{"compound": "amorphous InGaZnO4", "system": "reaction Zn-O + CH3OH → Zn-OCH3 + H-O of one molecule with one Zn-O bond, at one 2.01 Å bond picked as typical, with the attacked Zn bonded to 4 O, and the leaving O to 2 Zn and 2 In at angles of 107°, 118° and 127° to the bond", "method": "r2SCAN+rVV10", "remark": "a learned potential made the glass; the molecule falls apart with no barrier", "calculated product-state energy gap of the cell at the Gamma point [eV]": 1.53}
{"compound": "amorphous-phase In₂O₃", "system": "reaction In-O + HCl → In-Cl + H-O of one molecule with one In-O bond, at one 2.24 Å bond picked as typical, with the attacked In bonded to 6 O, and the leaving O to 4 In at angles of 90°, 110° and 167° to the bond", "method": "PBE0-D3(BJ) on r2SCAN+rVV10 geometries", "remark": "a learned potential made the glass", "calculated HOMO–LUMO gap at Γ of the initial molecule-free cell [eV]": 2.84}
{"compound": "amorphous La2Si2O7", "system": "reaction Si-O + H2S → Si-SH + H-O of one molecule with one Si-O bond, at one 1.58 Å bond picked for a low product, with the attacked Si bonded to 4 O, and the leaving O to 1 Si and 2 La at angles of 103° and 147° to the bond", "method": "PBE0-D3(BJ) on r2SCAN+rVV10 geometries", "remark": "a learned potential made the glass", "calculated HOMO–LUMO gap at Γ of the initial molecule-free cell [eV]": 6.59}
{"compound": "amorphous-phase SrTiO₃", "system": "reaction Ti-O + HF → Ti-F + H-O of one molecule with one Ti-O bond, at one 1.8 Å bond picked for a low transition state, with the attacked Ti bonded to 5 O, and the leaving O to 1 Ti and 3 Sr at angles of 100°, 100° and 106° to the bond", "method": "PBE0-D3(BJ) on r2SCAN+rVV10 geometries", "remark": "a learned potential made the glass; the molecule falls apart with no barrier; the attacked bond doesn't fully break", "calculated product-state energy gap of the cell at the Gamma point [eV]": 5.52}